* O vacancy near an interface of the HfO2/SiO2/Si(001) stack, 0.3 Å into the Si from interface 1, the upper (001) face of Si against SiO2, total charge 0, reaction: Si-Si + HF → Si-F + H-Si: HISS (remark: one path at one site in one model; not checked against measurements) energy of the initial state relative to the neutral site alone and HF in the gas 0.31 eV, energy of the final state relative to the neutral site alone and HF in the gas -0.14 eV
* non-defect In-O bond near the interface of a-In3GaZn2O8 covered by a-Al2O3, 3.3 Å into the amorphous In3GaZn2O8 from interface 2, total charge 0, reaction: among the atoms of In-O + HF, a step that breaks Zn-O and O-H and forms Zn-O, Zn-O and O-H: HISS (remark: one path at one site in one model; not checked against measurements) energy of the initial state relative to the neutral site alone and HF in the gas -0.74 eV, energy of the final state relative to the neutral site alone and HF in the gas -1.12 eV